Simulation summary

* amorphous Si3N4, surface groups: 4.3 NH2/nm² + 4.3 NH/nm², reaction N-H* + ZrCp(NMe2)3 → N-Zr(NMe2)3* + CpH (ZrCp(NMe2)3 = (cyclopentadienyl)tris(dimethylamido)zirconium), in-plane cell area 1.16 nm²: r²SCAN+rVV10 (remark: one patch of a glass that a learned potential made; the slab has a lower form) dTS(H–C) of the bond formed in the reaction 1.36 angstrom, dTS(Zr–N) of the bond formed in the reaction 2.50 angstrom, N–H separation at the saddle point for the bond that breaks 1.42 angstrom, lower bound on the saddle-point imaginary frequency 1180 cm^-1
* proton sitting on O at the 180° domain wall parallel to (010) in the polar orthorhombic Pca2₁ phase of ZrO2, tetragonal order retained and polar layers in registry across the DW, defect charge +1, site (0.25, 0.25, 0.25) of the nonpolar reference cell, O site coordination 4, 1 defect/54 Å² of DW, DW propagation by intra-tetrahedral O displacement: r²SCAN on r²SCAN+rVV10 geometries (remark: not checked against measurements) ΔE‡ for motion of the undefected domain wall, same area of wall 0.056 eV
* InGaZnO4 (space group P2/m), Al on Zn's site next to a vacancy of Zn, Ga and Zn ordered in rows, charge 0, spin 1/2, about C1 symmetry, nucleus: Ga with 4 O at 1.87 to 1.88 Å, 2.36 Å from the atom with the most spin: HSE06 hybrid DFT (remark: this charge is never the stable one; the isotropic part lacks core polarization) isotropic hf interaction constant a of ⁶⁹Ga -69.3 MHz, Ga-69 dipolar hyperfine constant A_dip (A∥ = A_iso + 2A_dip) 1.22 MHz
* Cu with native oxide, represented by Cu2O(100) bearing 5.6 bridging OH/nm², compared to a-SiO2 bearing 4.1 OH/nm², initial uptake of bis(tert-butylimido)bis(dimethylamido)molybdenum with no inhibitor, partial pressure of the precursor: 10 Pa: transition-state theory on optB88-vdW//r²SCAN+rVV10 (no better than guessing on published processes) (remark: r2SCAN+rVV10 missed its lab check on sticking probabilities; first steps on ideal surfaces, not a film's selectivity; one patch of a glass that a learned potential made; the slab has a lower form; this approach missed its lab check on selectivity; uptake on SiO2 may be too high) log₁₀ of the uptake selectivity ratio, oxidized Cu over SiO2, at 150 °C 0.0, log₁₀ of the uptake selectivity ratio, oxidized Cu over SiO2, at 250 °C -0.9, log₁₀ of the uptake selectivity ratio, oxidized Cu over SiO2, at 350 °C -2.3